the reaction Co(iPr-dad)2(g) + 2 SiH4(g) → CoSi2(s) + 2 iPr-dad(g) + 4 H2(g), iPr-dad: 1,4-diisopropyl-1,4-diazabutadiene by ωB97M(2) with measured sublimation enthalpies and rev-vdW-DF2's formation energy of the solid (remark: the same calculation in ωB97M-V missed its lab check) => reaction enthalpy ΔH at T = 298 K -1.13 eV
dissociation of adsorbed HCOOH into COOH* and H* on Ru(0001) bearing 1.3 1,5-cyclooctadiene per nm², 1.59 nm² cell, cod: 1,5-cyclooctadiene by harmonic transition-state theory on r²SCAN+rVV10//rev-vdW-DF2 (remark: the same calculation in rev-vdW-DF2 missed its lab check on clean surfaces' barriers) => lg(k_fwd/s⁻¹) at 200 °C 12.3, lg(k_fwd/s⁻¹) at 300 °C 12.3, lg(k_fwd/s⁻¹) at 400 °C 12.4, log10(k_rev/s⁻¹) at 300 °C, per site at unit coverages 2.2
polar orthorhombic (Pca21) Hf0.5Zr0.5O2 with Sr on 3.12% of the cation sites and W on 3.12% of the cation sites, unstressed, one Hf15Zr15SrWO64 special quasi-random structure, single-domain, long axis labelled 1, positive 3 along the polarization relative to the fluorite parent phase by PBEsol (remark: not checked against measurements) => 33 component of the piezoelectric strain tensor d -2.4 pm/V, 31 component of the piezoelectric strain tensor d -4.6 pm/V, 32 component of the piezoelectric strain tensor d -2.0 pm/V, 15 component of the piezoelectric strain tensor d -3.6 pm/V, 24 component of the piezoelectric strain tensor d 9.0 pm/V, effective thin-film piezoelectric constant d33,f, clamped in plane, along c -4.45 pm/V
α-cristobalite SiO2(101) surface with a single-silanol density of 4.9 nm⁻², reaction O-Fe(iPr-amd)* + H2 → O-FeH* + HiPr-amd (co-reactant's ligand exchange; following O-H* + Fe(iPr-amd)2 → O-Fe(iPr-amd)* + HiPr-amd; the grafted Fe is bonded to one O and one OH of the surface; iPr-amd = N,N'-diisopropylacetamidinato), surface cell area 1.63 nm² by r²SCAN+rVV10 (remark: not checked against measurements) => adsorption energy before reaction (negative if bound) -0.08 eV, energy of reaction between isolated reactants and isolated products 1.42 eV, energy change from separated reactants to products still adsorbed on the surface -0.27 eV, energy cost of desorbing the gaseous product from the surface 1.69 eV
bare monoclinic ZrO2(-111), surface Zr atom (bonded to 6 O, and to O of the adsorbate; 1.4 Å below the adsorbate-free surface's top heavy atom; one of 2 alike) beside reacted CF3COOH (split into C2F3O2 (on Zr) and H (on O)), coverage 0.75 per nm² by r²SCAN ΔSCF on r²SCAN+rVV10 geometries (remark: its lab check passed, but had no case like this; other products may be lower; less sure for a transition metal in a compound) => EB(Zr 3d5/2) − EB(substrate Zr 3d5/2) 0.01 eV, initial-state part of BE(Zr 3d5/2) − BE(substrate Zr 3d5/2) -0.07 eV, Zr 3d5/2 core-level shift from the substrate line (final-state part only) 0.08 eV
clean gold (111) surface, ordered monolayer of the amine C12H27N (R-NH2 → RNH2*, R = dodecyl), grafting density 4.58 molecules/nm², 1 per simulation cell by rev-vdW-DF2 (remark: this kind of calculation missed its lab check; without the herringbone reconstruction) => monolayer thickness (top atom of the uncoated surface to top atom of the molecules, excluding H) 14.7 angstrom
the reaction PtO(MeCp)* → Pt(MeCp)* + O* on Pt(111) by harmonic transition-state theory on optB88-vdW//rev-vdW-DF2 (remark: the same calculation in rev-vdW-DF2 missed its lab check on barriers; an adsorbate's ring lies on the surface, and has nearly left its metal) => lg(k_fwd/s⁻¹) at 200 °C 11.5, lg(k_fwd/s⁻¹) at 300 °C 11.8, lg(k_fwd/s⁻¹) at 400 °C 12.1
an extra Tl atom in fluorosilicate glass (SiOF) with 7% F, charge 0, mean over cells' lowest sites by r2SCAN (remark: this method missed its lab check; the glass is a bond-switching model) => nearest-neighbor distance of Tl 2.92 angstrom
the reaction SiHCl2* → SiCl2* + H* on Rh(100) by rev-vdW-DF2 (remark: this method missed its lab check; the saddle is mainly another motion than the bond's breaking) => forward activation barrier from the adsorbed reactant 0.13 eV
Si0.5Ge0.5(100)-(2 × 1) with singly H-capped dimer atoms and 4.9 × 10¹⁴ cm⁻² of H replaced by Cl, recoil ejection of GeCl from the surface, E_kick = 7.038 eV away from the surface along its normal, on GeCl as a whole, single run, 2 Ge-Ge and 1 Ge-Si anchoring bonds, Ge 2.06 Å below the topmost atom, 1.22 nm² cell, 0 K by r²SCAN molecular dynamics => backward pull on the GeCl unit 16.19 fs into the trajectory 3.00 eV/Å, backward pull on the GeCl unit 31.59 fs into the trajectory 3.85 eV/Å, backward pull on the GeCl unit 51.39 fs into the trajectory 2.05 eV/Å, backward pull on the GeCl unit 75.59 fs into the trajectory 1.14 eV/Å, backward pull on the GeCl unit 101.99 fs into the trajectory 1.04 eV/Å, backward pull on the GeCl unit 134.99 fs into the trajectory 0.97 eV/Å
gaseous LaCp(SH), name: (cyclopentadienyl)(sulfanyl)lanthanum by ωB97M-V//ωB97X-D3(BJ) (remark: not checked against measurements) => adiabatic EA 0.80 eV
Cl diffusion along the coincidence interface of Rh(111) with O-terminated α-quartz SiO2(0001), matched at 13:4 surface cells, rotated by 13.9°, SiO2 strained by -1.5% and -1.5% by PBEsol (remark: the same calculation in r2SCAN missed its lab check; an idealized interface; metastable, as the host can rebuild around the defect) => relative energy of the Cl interstitial or interstitialcy, referenced to the most stable Cl state there 0.58 eV